{"compound": "ordered Sc0.5In0.5N (1 1 0) surface", "space_group": "P4/mmm, no. 123", "system": "4.6 Å thick", "method": "PET-MAD-S 1.6 (machine-learned potential)", "surface energy [J/m2]": 1.09}
{"compound": "Rb3BrI2 (1 1 0) surface", "space_group": "P4/mmm, no. 123", "system": "6.0 Å thick", "method": "vdW-DF-C09", "remark": "doubtful: it includes the strain energy of another functional's geometry", "surface energy [J/m2]": 0.30}
{"compound": "PtPdSi2 (0 1 0) surface", "space_group": "Pmc2_1, no. 26", "system": "18.2 Å thick", "method": "PET-OMAD-S (machine-learned potential)", "surface energy [J/m2]": 2.12}
{"compound": "TaIrSi2 (1 0 0) surface", "space_group": "Pmn2_1, no. 31", "system": "6.2 Å thick", "method": "MACE-MPA-0 (machine-learned potential)", "surface energy [J/m2]": 1.39}